Calculated properties

crystal, system, theory, average length of the stretching bonds [Å]
α-cristobalite SiO₂(101) with a single-silanol density of 4.9 nm⁻², "band of the Si-O stretch of OH bonded to Si (mixed with the bend of OH bonded to Si; motion of the slab's own bonds; 5 modes per cell) at the reacting site before the step O-H* + InMe3 → O-InMe2* + CH4, cell covering 1.6 square nanometres", rev-vdW-DF2, 1.644